| Formula | Space group | System | Method | Remark | Result |
|---|---|---|---|---|---|
| HfN | Fm-3m | dissolved Ir, rich limits set by the pure elements or spontaneous vacancies, ignoring other compounds | PBEsol on r2SCAN geometries | the same calculation in r2SCAN missed its lab check | equilibrium activation energy Q for diffusion via Hf vacancies in the Hf-rich limit, measured from its lowest-energy site 6.21 eV; Hf-rich equilibrium activation enthalpy of diffusion via V_N, with its most stable site as the zero of energy 3.38 eV; N-rich equilibrium activation enthalpy of diffusion via V_Hf, with its most stable site as the zero of energy 2.79 eV; equilibrium activation energy Q for diffusion via N vacancies in the N-rich limit, measured from its lowest-energy site 7.55 eV |
| HfC | Fm-3m | dissolved Ti, rich limits set by the pure elements or spontaneous vacancies, ignoring other compounds | PBEsol on r2SCAN geometries | the same calculation in r2SCAN missed its lab check; this route is in doubt | equilibrium activation energy Q for diffusion via Hf vacancies in the Hf-rich limit, measured from its lowest-energy site 13.35 eV; C-rich equilibrium activation enthalpy of diffusion via V_Hf, with its most stable site as the zero of energy 12.13 eV |